Simulation summary

## In-Cd compound In4Cd3 [R-3m, #166]
PBEsol results
remark: doubtful: it relaxed to a cell whose proportions differ from the given one's by over 8%
volume per atom: 24.0 Å³/atom

## Hf-Ti-Pt compound Hf3TiPt6 [Amm2, #38]
LDA results
DOS near EF (about ±0.2 eV): 0.528 states/eV per atom

## In4TeSeS2 [P1], Cm order with 50% unlike pairs
rev-vdW-DF2 results
volume per atom: 30.1 Å³/atom

## CsK5As2 [P3m1], on the lattice of CsK5P2
revPBE0 results
calculated min. direct gap: 1.572 eV

## MgO [Pm-3m]
PBEsol results
calculated Eg: 2.49 eV
expt.: MgO (phase not stated): band gap 7.8 eV (bulk value, approximate)

## LiIrSn2O6 (lithium iridium tin oxide) [R3, #146]
AM05 results
remark: doubtful: the gap is so narrow that the bands may be crossed or inverted
calculated Eg: 0.13 eV

## SrCa3S4 [Cmmm]
HSE06 results
calculated min. direct gap: 3.427 eV

## Rb2MgCdF6 [Fm-3m]
r2SCAN results
remark: doubtful: two programs disagree under PBEsol
hole effective mass (harmonic mean over directions): 8.559 mₑ